Simulation summary

elpasolite cesium sodium lanthanum chloride / r2SCAN0 / magnetization M 0.0 μ_B/atom
Ca4P2Te (C2/m) / HSE06 / magnetization M 0.0 μ_B/atom
NiCoF6 (nickel cobalt fluoride) (P-1) / r2SCAN+U fit to orders, mean field / Curie temperature T_C in the mean-field approximation (energy-mapping method) 346 K
LaMgIO6 (P-31c) / PBE / average volume per atom 14 Å3/atom
Nb2SrLiO6F (I-4m2) / r²SCAN / shear modulus μ 51.1 GPa / modulus of elasticity 126 GPa
AuLu2O2Br3 (P-1) / r²SCAN / calculated density 6.84 g/cm3 / cohesive energy (E_coh) 5.08 eV per atom
AlZr2N MAX phase, compare: mixture / PBEsol against the same mixture / formation energy with respect to competing phases (PBEsol) 22 meV per atom
Rb2LiFeF6 (P-3m1) / r2SCAN+U / max. atomic moment 4.06 μ_B / μ_0M 0.00 T / ferromagnetic stabilization energy relative to the lowest competing magnetic order -1 meV per magnetic atom